Calculated properties

Q: What does PBEsol give for URuIn5 (P4/mmm) (remark: not the ground state)?
A: The transverse speed of sound in a polycrystal is 2.254 km/s and the elastic Debye temperature is 265.6 K.